First-principles data

When Ba2ZrPbO6 (space group P4/mmm) is calculated with DFT-PBE (remark: doubtful), the harmonic mean of the directional hole effective masses is 1.196 m_e.

We ran DFT-PBEsol on wurtzite gallium(III) phosphide and found that its harmonic mean of the directional hole effective masses is 0.258 m_e, its Hill shear modulus is 52.50 GPa, its Young's modulus E in the Hill approximation is 130.4 GPa, its elastic stiffness coefficient c11 is 161.3 GPa and its elastic stiffness coefficient c12 is 53.31 GPa. Measurements on GaP (F-43m) find a hole mass of 0.6 m_e (single value), a shear modulus of 56.5 GPa and a Young's modulus of 140 GPa.

When Ge3SO6 (space group Cmcm) (at 2 GPa) is calculated with DFT (LDA) (remark: doubtful), the harmonic mean of the directional hole effective masses is 2.302 m_e.

We ran DFT-PBE on ordered W₀.₇₅Mo₀.₂₅O₃ (space group I4mm, #107) (+1.5% (100) biaxial strain) (remark: doubtful: the gap is so narrow that the bands may be inverted) and found that its harmonic mean of the directional hole effective masses is 1.868 m_e.

We ran mBJ on YAlN2 (space group Pmmn) and found that its harmonic mean of the directional hole effective masses is 0.511 m_e.

When BaSrZr2O6 (space group I-42m) is calculated with DFT-PBEsol (remark: doubtful), the harmonic mean of the directional hole effective masses is 2.553 m_e.

When LuBaNa₃Se₄ (space group P-43m, #215) (ε_[001] = +1.5%, uniaxial) is calculated with AM05, the harmonic mean of the directional hole effective masses is 1.156 m_e.

We ran DFT-PBE on Zn₃S₂Se (space group P3m1, #156) (+3% (0001) biaxial strain) and found that its harmonic mean of the directional hole effective masses is 0.372 m_e, its strain-induced change in total energy is 14.87 meV per atom and its average in-plane stress (tensile positive) is 3.632 GPa.

When K2TeBr6 (space group Fm-3m) (at 2 GPa) is calculated with DFT (LDA), the harmonic mean of the directional hole effective masses is 0.987 m_e.

When ordered InTe₀.₅Se₀.₂₅S₀.₂₅ (space group Pm, #6) is calculated with DFT (LDA) (remark: doubtful: the gap is so narrow that the bands may be inverted), the harmonic mean of the directional hole effective masses is 0.084 m_e.

We ran DFT-PBEsol on Al₂GaAs₃ (space group Imm2, #44) (ε_[100] = -2.4%, uniaxial) and found that its harmonic mean of the directional hole effective masses is 0.183 m_e, its strain-induced change in total energy is 4.618 meV per atom and its σ (uniaxial, tension positive) is -2.707 GPa.

When ordered Ge₀.₂₅Si₀.₇₅ (space group Cm, #8) (ε_[100] = -0.75%, uniaxial) is calculated with GFN1-xTB (tight binding), the harmonic mean of the directional hole effective masses is 0.272 m_e, the strain-induced change in total energy is 0.448 meV per atom and the σ (uniaxial, tension positive) is -0.852 GPa.

When 27R-carborundum (-2.4% (0001) biaxial strain) is calculated with DFT-PBEsol, the harmonic mean of the directional hole effective masses is 0.739 m_e, the strain-induced change in total energy is 23.56 meV per atom and the average in-plane stress (tensile positive) is -15.81 GPa. When unstrained SiC (6H, P63mc) is measured, the hole mass is 1 m_e.

When chalcopyrite ZGP (+1.5% axial strain along [001] at fixed cross-section) is calculated with DFT-PBEsol, the harmonic mean of the directional hole effective masses is 0.184 m_e, the strain-induced change in total energy is 1.687 meV per atom and the σ (uniaxial, tension positive) is 1.915 GPa. When unstrained ZnGeP2 (chalcopyrite, I-42d) is measured, the hole mass is 0.5 m_e.

We ran DFT-r2SCAN on SiO₂ (silicon dioxide) (space group Pccn, #56) (+3% (100) biaxial strain) and found that its harmonic mean of the directional hole effective masses is 2.724 m_e and its average in-plane stress (tensile positive) is 6.428 GPa.

We ran rSCAN on ordered Ba₀.₅Sr₀.₅HfO₃ (space group R3m, #160) (with the lattice vectors of BaSrTi₂O₆) and found that its harmonic mean of the directional hole effective masses is 1.124 m_e.